Simulation summary

* monoclinic RbTlO (C2/m, monoclinic), neutral Rb vacancy (V_{Rb}), 36-atom cell: DFT-r2SCAN average displacement of first-nearest-neighbor atoms away from the defect site 0.181 Å, maximum atomic displacement in the host lattice 0.206 Å
* TiHf2NbO8 (Cmmm), neutral O vacancy (next to 2 Hf and 1 Nb), 24-atom cell: DFT-r2SCAN (remark: doubtful: the cell's symmetry or starting geometry may have kept it from a lower structure) average displacement of first-nearest-neighbor atoms away from the defect site -0.069 Å, maximum atomic displacement in the host lattice 0.169 Å
* monoclinic Cu2CdSnS3Se (Cm, monoclinic), neutral Sn antisite on the S site (Sn_{S}) (site 1 of 2), 32-atom cell: DFT-r2SCAN average displacement of first-nearest-neighbor atoms away from the defect site 0.248 Å, maximum atomic displacement in the host lattice 0.563 Å
* triclinic Sn2Si5C6Ge (P1, triclinic), neutral Ge antisite on the Si site (Ge_{Si}) (site 3 of 5), 28-atom cell: DFT-r2SCAN average displacement of first-nearest-neighbor atoms away from the defect site 0.070 Å, maximum atomic displacement in the host lattice 0.078 Å
* orthorhombic AgInHfS4 (Imma, orthorhombic), neutral Ag antisite on the Hf site (Ag_{Hf}), 56-atom cell: DFT-r2SCAN average displacement of first-nearest-neighbor atoms away from the defect site 0.010 Å, maximum atomic displacement in the host lattice 0.096 Å
* monoclinic VNbO4 (Cm, monoclinic), neutral vanadium antisite on the Nb site (site 2 of 2), 36-atom cell: DFT-PBEsol average displacement of first-nearest-neighbor atoms away from the defect site -0.020 Å, maximum atomic displacement in the host lattice 0.130 Å
* tetragonal MnFe2PtNi2 (P4mm, tetragonal), neutral Fe antisite on the Mn site (Fe_{Mn}), 54-atom cell: DFT-r2SCAN (remark: not the ground state) average displacement of first-nearest-neighbor atoms away from the defect site -0.021 Å, maximum atomic displacement in the host lattice 0.043 Å
* monoclinic TiCoNi2Si2 (P21/m, monoclinic), neutral Ni vacancy (V_{Ni}) (4-fold site), 24-atom cell: DFT-r2SCAN average displacement of first-nearest-neighbor atoms away from the defect site -0.092 Å, maximum atomic displacement in the host lattice 0.183 Å